First-principles data

crystal & space group & system & method & remark & energy of formation [eV/atom] & experiment \\
\hline
titanium vanadium selenide (TiV2Se6) & #12 & - & LDA & doubtful: it includes the strain energy of another functional's geometry & -0.81 & - \\
Y2Co2Ga intermetallic & #127 & - & r²SCAN & doubtful: it relaxed to a cell whose proportions differ from the given one's by over 8% & -0.24 & - \\
Ga3In3STe5 & #8 & 2D sheet, layer number N = 1 & PET-OMat-S+D3(BJ) (machine-learned potential) & - & -0.25 & - \\
Bi2Ga2Hf3Ni4Zr & #5 & - & LDA & doubtful: it includes the strain energy of another functional's geometry & -0.52 & - \\
AsBeHSr & #156 & - & r2SCAN+D3(BJ) & - & -0.89 & - \\
Cu2SnS2Se & Cmc21 & - & LDA & doubtful: it includes the strain energy of another functional's geometry & -0.36 & - \\
Ca2LaSbO6 & P21/c & - & PBEsol+D3 & doubtful: it includes the strain energy of another functional's geometry & -2.73 & - \\
calcium metavanadate & #15 & - & PBEsol & - & -2.65 & CaV2O6 (C2/m): formation enthalpy = -2330 kJ/mol (298 K) \\
PaO2 & Fm-3m & - & r²SCAN & - & -3.83 & - \\
CaNi2Ga intermetallic & #194 & - & MACE-MPA-0 (machine-learned potential) & - & -0.39 & - \\
aluminium niobate & #15 & - & SOGGA & doubtful: it includes the strain energy of another functional's geometry & -2.82 & - \\
Ba2ZnO3 & C2/c & - & r2SCAN-L & doubtful: it includes the strain energy of another functional's geometry & -2.41 & - \\
La5P4Sb & #12 & - & vdW-DF-cx & doubtful: it includes the strain energy of another functional's geometry & -1.49 & - \\
hafnium germanate & #113 & - & WC & doubtful: it includes the strain energy of another functional's geometry & -2.54 & - \\
Ba3Be3AsP2H3 & R3 & - & HSE06 & - & -0.78 & - \\
Ge3Si2Sn3 & #8 & - & LDA & doubtful: it includes the strain energy of another functional's geometry & 0.06 & - \\
H6InGaN2F6 & Cm & - & LDA & doubtful: it includes the strain energy of another functional's geometry & -1.77 & - \\
ε1-Cu3Ge & Pmmn & - & r²SCAN & - & 0.02 & - \\
Ag4Al intermetallic & #87 & - & LDA & doubtful: it includes the strain energy of another functional's geometry & -0.08 & - \\
Fe12PdPt3 intermetallic & #229 & - & r²SCAN & - & -0.12 & - \\
calcium iron oxide (Ca4FeO5) & #87 & - & PBEsol & - & -2.55 & - \\
niobium vanadium carbide (NbV2C) & #63 & - & r2SCAN+D3(BJ)-ATM & - & -0.45 & - \\
La4Zn3Ga intermetallic & #166 & - & PET-OMat-S (machine-learned potential) & - & -0.39 & - \\
MnPt3 intermetallic & #194 & - & TM & doubtful: it includes the strain energy of another functional's geometry & -0.29 & - \\